With rev-vdW-DF2, we obtain for Mo2Co5Rh in Amm2 a net magnetic moment μ of 0.2 μB per atom.